Calculated properties

## BiNiO(AsO4) (P-1)
HSE06 hybrid DFT results
net magnetic moment: 0.00 μB/atom